r²SCAN+rVV10 gives Ir/V(110), single adatom at a close-packed step (remark: this method missed its lab check on barriers) an E_a for step descent by hopping (initial state at the upper step edge) of 1.971 eV and an exchange barrier for interlayer transport down the step, measured from the upper-edge site of 0.318 eV.

r²SCAN+rVV10 gives rhodium 2-mer on clean hexagonal La2O3(0001) (most stable structure located, not reacted with the substrate) (remark: this method missed its lab check) a binding energy per atom relative to isolated adatoms (positive = bound) of 0.47 eV, an energy to remove one atom from the cluster as an isolated adatom of 0.93 eV, a formation energy per atom relative to the bulk metal of 2.91 eV and a mean adsorption energy per atom relative to free atoms (positive = exothermic) of 2.88 eV.

rev-vdW-DF2//r²SCAN+rVV10 predicts that the reaction O-H* + GaMe3 → O-GaMe2* + CH4 (first ligand exchange) on hydroxylated monoclinic HfO2(-111), with 2.3 terminal OH and 2.3 bridging OH per nm² (1.31 nm² cell) (remark: not checked against measurements; includes a rearrangement of the surface; other bonds change too) has an E(pre-reaction complex) − E(surface) − E(gas-phase reactant) of -1.03 eV.

detailed balance with unit sticking on optB88-vdW//rev-vdW-DF2 gives Ir(100) with adsorbed BF3 (remark: the same calculation in rev-vdW-DF2 missed its lab check on binding energies) a log10(k_d/s⁻¹) for desorption at 200 °C of 12.2, a log10(k_d/s⁻¹) for desorption at 300 °C of 12.4 and a log10(k_d/s⁻¹) for desorption at 400 °C of 12.6.